Computed values

formula	space group	case	functional	remark	result
AsAu2Ca2Sb	P3m1	+1% (0001) biaxial strain	SCAN	-	D(E) averaged from about 0.2 eV below to about 0.2 eV above EF 0.082 states/eV per atom
V6CrGe	Pm-3	at 3 GPa	DFT (PBEsol)	-	D(E) averaged from about 0.2 eV below to about 0.2 eV above EF 0.812 states/eV per atom
BiLu2O2	I4/mmm	-	WC	-	D(E) averaged from about 0.2 eV below to about 0.2 eV above EF 0.112 states/eV per atom
Y6Ga2CN	P4/mmm	-	DFT-LDA	-	D(E) averaged from about 0.2 eV below to about 0.2 eV above EF 0.319 states/eV per atom
CrN4V2W	P-6m2	uniaxial ε_[0001] = +3%, ε⊥ = 0	optB88-vdW	-	D(E) averaged from about 0.2 eV below to about 0.2 eV above EF 0.602 states/eV per atom
MoB (molybdenum monoboride)	I41/amd	-	hybrid DFT (HSE06)	-	D(E) averaged from about 0.2 eV below to about 0.2 eV above EF 0.270 states/eV per atom
Cr2Ta5V	I4/mmm	-	DFT (r2SCAN)	-	D(E) averaged from about 0.2 eV below to about 0.2 eV above EF 1.284 states/eV per atom
CoNiSn2Sr	P4/nmm	+1% biaxial strain parallel to (001), zero out-of-plane strain	DFT (r2SCAN)	-	D(E) averaged from about 0.2 eV below to about 0.2 eV above EF 0.849 states/eV per atom; strain energy Es 1.978 meV per atom; mean in-plane stress σ∥ (positive = tensile) 1.730 GPa
NdCuSn3	I4mm	-	DFT (r2SCAN)	not the ground state; doubtful	D(E) averaged from about 0.2 eV below to about 0.2 eV above EF 1.017 states/eV per atom; near-EF spin polarization 68.57 %
CaPdAu	Imma	-	hybrid DFT (HSE06)	-	D(E) averaged from about 0.2 eV below to about 0.2 eV above EF 0.238 states/eV per atom
MnInGe	I4mm	-	DFT (PBEsol)	-	D(E) averaged from about 0.2 eV below to about 0.2 eV above EF 0.558 states/eV per atom; ⟨vF⟩ 3.503 10⁵ m/s; near-EF spin polarization 8.05 %; largest local spin magnetic moment μ_spin 1.869 μB
IrSnTe4	P2/m	-	HSE06+D3(BJ)	-	D(E) averaged from about 0.2 eV below to about 0.2 eV above EF 0.268 states/eV per atom
Pt2Si3	P-3m1	-	AM05	-	D(E) averaged from about 0.2 eV below to about 0.2 eV above EF 0.419 states/eV per atom
FePd4Pt4	C2/m	-	DFT (PBEsol)	-	D(E) averaged from about 0.2 eV below to about 0.2 eV above EF 1.221 states/eV per atom; near-EF spin polarization -4.63 %; largest local spin magnetic moment μ_spin 3.277 μB
MoReS6Ti	P3m1	-	rVV10	-	D(E) averaged from about 0.2 eV below to about 0.2 eV above EF 0.463 states/eV per atom; largest local spin magnetic moment μ_spin 0.279 μB
Hf2Sn	I4/mmm	+3% biaxial strain in the (001) plane	WC	doubtful: the average over energy may be far from the value at the Fermi level itself, and can even change the other way	D(E) averaged from about 0.2 eV below to about 0.2 eV above EF 0.562 states/eV per atom
Ag6Si	R-3m	-	DFT (PBEsol)	-	D(E) averaged from about 0.2 eV below to about 0.2 eV above EF 0.266 states/eV per atom
In3GaN3Sb	P3m1	+0.5% uniaxial strain along [0001]	rev-vdW-DF2	-	D(E) averaged from about 0.2 eV below to about 0.2 eV above EF 0.229 states/eV per atom; strain energy Es 0.033 meV per atom; uniaxial stress σ (positive in tension) 0.267 GPa
NiAs-type scandium monotelluride	P63/mmc	uniaxial strain ∥ [11-20]: -1.6%	MS2	-	D(E) averaged from about 0.2 eV below to about 0.2 eV above EF 0.760 states/eV per atom; ⟨vF⟩ 3.340 10⁵ m/s; strain energy Es 1.494 meV per atom; uniaxial stress σ (positive in tension) -0.993 GPa
TiVGe2	Pmm2	+3% biaxial strain in the (100) plane	DFT-LDA	-	D(E) averaged from about 0.2 eV below to about 0.2 eV above EF 0.634 states/eV per atom; ⟨vF⟩ 4.032 10⁵ m/s; strain energy Es 19.02 meV per atom; mean in-plane stress σ∥ (positive = tensile) 7.736 GPa
Al2C2Cr3Mo	P3m1	-0.5% (10-10) biaxial strain	hybrid DFT (HSE06)	-	D(E) averaged from about 0.2 eV below to about 0.2 eV above EF 0.324 states/eV per atom; strain energy Es 0.843 meV per atom; mean in-plane stress σ∥ (positive = tensile) -2.368 GPa
C3Cr2Ta2	C2/m	-	hybrid DFT (HSE06)	-	D(E) averaged from about 0.2 eV below to about 0.2 eV above EF 0.254 states/eV per atom; arithmetic mean of the Voigt and Reuss shear moduli 179.6 GPa; Hill Young's modulus EH 443.1 GPa; polycrystalline Poisson's ratio ν (Hill average) 0.234; isotropic aggregate VP 6.801 km/s; speed of sound (shear waves, polycrystal) 4.010 km/s
VPt4Si5	P3m1	+2.4% biaxial strain in the (0001) plane, other dimensions held	DFT (PBEsol)	-	D(E) averaged from about 0.2 eV below to about 0.2 eV above EF 0.392 states/eV per atom; strain energy Es 20.96 meV per atom; mean in-plane stress σ∥ (positive = tensile) 8.307 GPa
AgBiCu	I4/mmm	uniaxial ε_[100] = +2.4%, ε⊥ = 0	hybrid DFT (HSE06)	-	D(E) averaged from about 0.2 eV below to about 0.2 eV above EF 0.388 states/eV per atom